DFT results

one-shot HSE06 on r²SCAN+rVV10 orbitals and geometries run on substrate-free ZrO2 film with a thickness of 8 cation layers, cut parallel to the (100) plane of the polar Pca21 crystal, polarization along c, H2O adsorbed on both sides, 2 per side per 26 Å² surface cell (remark: the same calculation in r2SCAN+rVV10 missed its lab check) finished: surface energy (mean of both faces, relative to the crystal and free H2O at 0 K) = 0.0 J/m², energy change from the bare film (per H2O taken up, negative if favorable) = -1.115 eV
LDA on r²SCAN+rVV10 geometries run on slab model of the antipolar orthorhombic Pbca HfO2 (100) surface (free-standing, 6 cation layers), Miller indices referred to a 10.0 × 5.2 × 5.0 Å cell, 3 H2O adsorbed per 26 Å² surface cell on each side (remark: the same calculation in r2SCAN+rVV10 missed its lab check) finished: surface energy (mean of both faces, relative to the crystal and free H2O at 0 K) = -1.0 J/m², energy change from the bare film (per H2O taken up, negative if favorable) = -1.749 eV